Simulation summary

Q: What does PBE0-D3(BJ) on r²SCAN+rVV10 geometries give for the reaction Ti-O + H2S → Ti-SH + H-O of one molecule with one Ti-O bond in amorphous TiO2 (at one 2.08 Å bond picked for a low transition state and for a low product, with the attacked Ti bonded to 5 O, and the leaving O to 2 Ti at an angle of 143° to the bond) (remark: a learned potential made the glass)?
A: The computed band gap at Γ of the host cell before the molecule is added is 4.97 eV and the computed Γ–Γ gap of the periodic cell at the reactant-complex geometry is 4.43 eV.